Computed values

scalar-relativistic ωB97M-V run on pair of neutral O and P atoms in vacuum, lowest electronic state found, head-on collision, vs. center-of-mass energy (remark: not checked against measurements) finished: apsis of the collision at 1 eV = 1.138 Å, apsis of the collision at 3 eV = 1.109 Å, apsis of the collision at 10 eV = 1.035 Å, apsis of the collision at 30 eV = 0.917 Å, apsis of the collision at 100 eV = 0.737 Å, apsis of the collision at 300 eV = 0.513 Å
scalar-relativistic PBE0 run on pair of neutral P and Y atoms in vacuum, lowest electronic state found, head-on collision, vs. center-of-mass energy (remark: not checked against measurements) finished: apsis of the collision at 1 eV = 1.807 Å, apsis of the collision at 3 eV = 1.724 Å, apsis of the collision at 10 eV = 1.546 Å, apsis of the collision at 30 eV = 1.313 Å, apsis of the collision at 100 eV = 1.036 Å, apsis of the collision at 300 eV = 0.769 Å
scalar-relativistic ωB97M-V run on pair of neutral Ga and Au atoms in vacuum, lowest electronic state found, head-on collision, vs. center-of-mass energy (remark: not checked against measurements) finished: apsis of the collision at 1000 eV = 0.673 Å, apsis of the collision at 3000 eV = 0.497 Å
scalar-relativistic MP2 run on an isolated pair of neutral Li and Mn atoms, lowest electronic state found, head-on collision, by centre-of-mass energy (remark: not checked against measurements) finished: apsis of the collision at 1 eV = 2.089 Å, apsis of the collision at 10 eV = 1.129 Å, apsis of the collision at 30 eV = 0.860 Å, apsis of the collision at 100 eV = 0.616 Å, apsis of the collision at 300 eV = 0.4172 Å, apsis of the collision at 1000 eV = 0.2584 Å